formula	symmetry	case	functional	remark	result
FeF3(01-12) at its fivefold site	-	top Fe atom (originally bonded to 5 F) carrying 2 acac (the surface has 2 F fewer), in-plane supercell area: 1.33 nm2	r2SCAN+rVV10	a state may be metastable; crowded by its periodic images	Bader charge of the Fe atom 2.05 e; total Bader charge of the ligands -0.93 e; outward displacement of the Fe atom 0.33 Å; length of the Fe atom's shortest bond to the surface 1.92 Å; number of the Fe atom's remaining bonds to the surface 4
bare alpha-Fe2O3(01-12)	-	top Fe atom (originally bonded to 5 O) carrying 2 hfac (the surface has 2 H on its O atoms), in-plane supercell area: 1.35 nm2	r2SCAN+rVV10	a state may be metastable; crowded by its periodic images	Bader charge of the Fe atom 1.86 e; total Bader charge of the ligands -1.53 e; outward displacement of the Fe atom 1.15 Å; length of the Fe atom's shortest bond to the surface 1.86 Å; number of the Fe atom's remaining bonds to the surface 3
luzonite Ga3AlAs4	P-43m, No. 215	Fe at the Al position, atomically ordered alloy	r²SCAN	-	Bader charge of the Fe atom (defect charge 0) 0.85 e; Bader charge of the Fe atom (defect charge -1) 0.73 e